CGeMoSn (Pmm2) by PBE -> ΔEf 0.69 eV/atom
Sn4C3Ge (P3m1), -3.6% biaxial strain in the (11-20) plane, other dimensions held by LDA -> near-Fermi-level density of states (DOS, window half-width ≈ 0.2 eV) 0.135 states/eV per atom, elastic strain energy 40.48 meV/atom, half-trace of the in-plane stress tensor (compression negative) -11.04 GPa
Cu2Sb2Se5, two-dimensional structure, +2% biaxial strain in its plane by PBE -> mean NN distance 2.705 Å, thickness between the outermost atoms 12.34 Å, shortest Cu–X distance (X in the first shell) 2.626 Å, maximum first-shell Cu–neighbour separation r_max 2.686 Å
GaN3ScY (P3m1) by PBEsol -> bulk modulus B0 195 GPa